Calculations on a (12-30)-oriented surface of Ba4 Cl1 F12 I1 Sr3 [P-6] with DFT-r2SCAN yield a surface energy of 0.45 J/m2.

With DFT-r2SCAN, we obtain for YbNiRhAs2 [P4/nmm] a formation energy of -0.88 eV/atom.

Calculations on Cu3 Sb4 Sm3 [I-43d] with DFT-HSE06 (remark: 4f levels left out) yield a computed least direct gap of 0.60 eV.

With DFT-r2SCAN, we obtain for a (01-12)-oriented surface of Ba1 Mn1 O2 [P3121] an adsorption energy of whole H2 in r2SCAN of -0.09 eV.

With r2SCAN+rVV10, we obtain for YSi3 [Cmcm] a density of 3.80 g/cm³, a cohesive energy of 5.07 eV/atom and a states at Fermi level of 0.302 per eV per atom.

Calculations on scandium monogermanide (ScGe) [P63/mmc] with DFT-PBEsol yield a bulk modulus of 85 GPa.

Calculations on Gd1 O12 Pa1 Zr4 [C2/m] with DFT-r2SCAN yield a volume of 11.7 Å³/atom.

Calculations on Lu1 O8 Tl1 W2 [C2/c] with DD-r2SCANH with spin-orbit coupling yield a computed band gap of 4.56 eV.